tetragonal Ba2NiRh3Sn4 (P-4m2, #115) | r²SCAN | ρ: 7.99 g cm⁻³
trigonal Al12CaO27Si4 (P-3, #147) | r²SCAN | band gap E_g neglecting spin-orbit coupling (r2SCAN): 6.45 eV
tetragonal Ga2MnSe4 (P-42m, #111) | r²SCAN+rVV10 | average manganese spin moment with its induced spin polarisation included: 5 μB
CuZn8 (I4/mmm) | r²SCAN (remark: elastically unstable) | elastic stiffness constant C11: 103 GPa | elastic stiffness constant C12: 105 GPa | elastic stiffness constant C13: 78.6 GPa | elastic stiffness constant C33: 132 GPa | elastic stiffness constant C44: 0.2 GPa | elastic stiffness constant C66: 28.6 GPa